DFT results

- TaCo2Al5 (I4/mmm), neutral Ta vacancy, 40-atom cell: GGA-PBEsol density of states within about 0.4 eV of the Fermi level 0.355 states/eV per atom
- MoTaW₂ (Imm2, orthorhombic): optB86b-vdW density of states within about 0.2 eV of the Fermi level 0.387 states/eV per atom, mean Fermi velocity 7.843 10⁵ m/s